First-principles data

Cu5AuSnGe in Pmm2, #25 by r2SCAN -> magnetic moment per atom 0.00 μB/atom
CaLaFeO4 in P4/nmm, #129 by r2SCAN+U -> magnetic moment per atom 0.00 μB/atom
La3Nb2Ge2 in Cmmm, #65 by r2SCAN (remark: the magnetic order is undecided) -> magnetic moment per atom 0.00 μB/atom
PdGe2 in Pnnm, #58 by r2SCAN -> magnetic moment per atom 0.00 μB/atom
Lu2Pd3S6 in Im-3m, #229 by rev-vdW-DF2 -> magnetic moment per atom 0.00 μB/atom
BiTiOsO6 in Pna2_1, #33 by HSE06 -> magnetic moment per atom 0.00 μB/atom
MgNiCoO4 in Imma, #74 by r2SCAN+U -> magnetic moment per atom 0.00 μB/atom
BiTiRuO6 in P312, #149 by r2SCAN -> magnetic moment per atom 0.00 μB/atom
Ta2VMnFe2Sb3 in P3m1, #156 by r2SCAN (remark: the magnetic order is undecided) -> magnetic moment per atom 0.11 μB/atom
HfW2O6 in Pnnm, #58 by r2SCAN -> magnetic moment per atom 0.00 μB/atom
Mn8Si in R-3, #148 by r2SCAN -> magnetic moment per atom 0.39 μB/atom
MoP in P-6m2 by r2SCAN+rVV10 -> magnetic moment per atom 0.00 μB/atom
Ca7B2 in Pmc21 by r2SCAN (remark: the magnetic order is undecided) -> magnetic moment per atom 0.01 μB/atom
TiMoBe4 in P6_3/mmc, #194 by r2SCAN (remark: the magnetic order is undecided) -> magnetic moment per atom 0.00 μB/atom
CaVSi2O6 in C2/c, #15 by r2SCAN+U -> magnetic moment per atom 0.00 μB/atom
Y3B2 in Immm by r2SCAN -> magnetic moment per atom 0.00 μB/atom
ThFe2 in P6_3/mmc, #194 by r2SCAN (remark: the magnetic order is undecided) -> magnetic moment per atom 1.46 μB/atom
Fe9Si in R-3m, #166 by r2SCAN -> magnetic moment per atom 2.25 μB/atom
Bi2PdHfSe6 in P2_1/m, #11 by r2SCAN+rVV10 -> magnetic moment per atom 0.00 μB/atom
FeAl3Si2 in Pbcn, #60 by r2SCAN -> magnetic moment per atom 0.00 μB/atom
Li2Mn2GeO5 in Cmc2_1, #36 by r2SCAN+U -> magnetic moment per atom 0.00 μB/atom
Cs4Cu4MgCoAlF24 in P2/m, #10 by r2SCAN+U (remark: the magnetic order is undecided) -> magnetic moment per atom 0.11 μB/atom
ZnNiCr4Te8 in F-43m, #216 by r2SCAN (remark: the magnetic order is undecided) -> magnetic moment per atom 0.75 μB/atom
MnPd7Be8 in Pm-3m, #221 by r2SCAN -> magnetic moment per atom 0.00 μB/atom
Sc3MgCo2 in P4/mmm, #123 by r2SCAN -> magnetic moment per atom 0.18 μB/atom
AuCrSnTe5 in P2_1/m, #11 by r2SCAN+rVV10 -> magnetic moment per atom 0.00 μB/atom
GeRuO3 in P-3m1 by r2SCAN (remark: the magnetic order is undecided) -> magnetic moment per atom 0.13 μB/atom
Ni7Mn8O24 in P-3, #147 by HSE06 -> magnetic moment per atom 0.21 μB/atom
HgGeSe in P2_1/m, #11 by r2SCAN+rVV10 -> magnetic moment per atom 0.00 μB/atom
ScNiCuAl in F-43m, #216 by r2SCAN -> magnetic moment per atom 0.00 μB/atom
NaCa3Mn8Si8 in P4/mmm by PBEsol -> magnetic moment per atom 0.00 μB/atom
Ir2SnSi in Pmmn, #59 by r2SCAN -> magnetic moment per atom 0.00 μB/atom